With r2SCAN+rVV10, we obtain for a free-standing (111) film of 3 cation layers cut from polar orthorhombic (Pca21) ZrO2 (polar axis c, with 4 H2O taken up on each face and 1 × (H⁺ taken off on the positive face and H⁺ added on the negative face) per 46 Å² cell) (remark: not checked against measurements; some molecules are loosely bound and turn easily; sensitive to the arrangement of H) a vacuum level at the polarization's positive face minus that at its negative face of 0.72 eV.

With r2SCAN on r2SCAN+rVV10 geometries, we obtain for an unsupported (001) nanosheet comprising 6 cationic layers of orthorhombic Pca21-HfO2 (polar axis c, with 2 H2O taken up on each face per 26 Å² cell, faces named by its polarization as cut) (remark: not checked against measurements; the film left that phase as it relaxed, and what it became depends on the search; sensitive to the arrangement of H) a vacuum level at the polarization's positive face minus that at its negative face of -0.45 eV.

With LDA on r2SCAN+rVV10 geometries, we obtain for a wurtzite ZnO (0001) slab model (space group P63mc, 6 cation layers, no substrate) (2×2 cell, with 2 × (OH⁻ added on the positive face and H⁺ added on the negative face) per 36 Å² cell) (remark: not checked against measurements; sensitive to the arrangement of H) a vacuum level at the polarization's positive face minus that at its negative face of -0.48 eV.